1. rhodium aluminide (Pm-3m), (100) surface, outer planes as cut: Al/Rh/Al/Rh at depths of 0.0/1.5/3.0/4.5 Å: RPBE//rev-vdW-DF2 (remark: not checked against measurements) work function Φ 3.94 eV
2. nickel monosilicide (Pnma), (011) surface, outer planes as cut: Ni2/Ni2/Si2/Si2 at depths of 0.0/0.4/1.1/2.1 Å, axes: 5.2 × 3.4 × 5.6 Å: RPBE//rev-vdW-DF2 (remark: not checked against measurements) work function Φ 4.37 eV; vs measured: NiSi (Pnma): work function 4.84 eV
3. Cu(100) surface alloy with 25 at.% Ag in the outermost layer: DFT-PBEsol (remark: the added element's arrangement is assumed) work function Φ 4.59 eV
4. zirconium disilicide (Cmcm), (111) surface, outer planes as cut: Si/Zr/Zr/Si at depths of 0.0/0.1/0.9/1.0 Å, axes: 3.7 × 14.8 × 3.7 Å: optB88-vdW//rev-vdW-DF2 (remark: not checked against measurements) work function Φ 4.14 eV; vs measured: ZrSi2 (Cmcm): work function 3.9 eV (approximate mid-value of reported values)
5. coherently strained 2 ML Pd overlayer on Mo(110): RPBE (remark: the added element's arrangement is assumed) work function Φ 5.06 eV
6. titanium trialuminide (I4/mmm), (101) surface, outer planes as cut: Ti/Al/Al/Al at depths of 0.0/0.9/1.8/2.6 Å, axes: 3.8 × 3.8 × 8.6 Å: rev-vdW-DF2 (remark: not checked against measurements) work function Φ 3.39 eV
7. titanium disilicide (Fddd), (110) surface, outer planes as cut: Si2/Si2/Ti2/Si2 at depths of 0.0/0.7/1.4/2.1 Å, axes: 4.8 × 8.3 × 8.5 Å: optB88-vdW//rev-vdW-DF2 (remark: not checked against measurements) work function Φ 4.54 eV; vs measured: TiSi2 (Fddd): work function 4 eV (approximate mid-value of reported values)
8. WAl5 (P6322), (10-10) surface, outer planes as cut: Al3W/Al3W/Al4/AlW at depths of 0.0/1.4/2.8/4.2 Å: RPBE//rev-vdW-DF2 (remark: not checked against measurements) work function Φ 4.04 eV
9. elemental rhodium (Fm-3m), cleavage through a sheet of Li on Rh sites in the (111) plane, 4.0 Li atoms/nm² (1 per 4 primitive surface cells), charge-neutral supercell, cleaved between atomic layers 2.19 Å apart, Li on the relaxed cleavage surface: DFT-r2SCAN work function Φ (of the face with Li) 4.60 eV
10. bare CoSi2(111), ending in a Si-Co-Si trilayer: rev-vdW-DF2 work function Φ 5.28 eV
11. nickel disilicide, (223) surface, fluorite structure, unreconstructed, terrace ending in a whole Si-Ni-Si layer, vicinal to (111), lowest-energy edge termination in PBEsol at midway chemical potentials, whose least coordinated atom is Si with 5 neighbours, stoichiometric: LDA on rescaled PBEsol geometries (remark: not checked against measurements) work function Φ 4.92 eV
12. Ir(111) with Ni in a quarter of its top layer: r2SCAN+rVV10 (remark: the slab's magnetism may be an artefact; the added element's arrangement is assumed) work function Φ 5.46 eV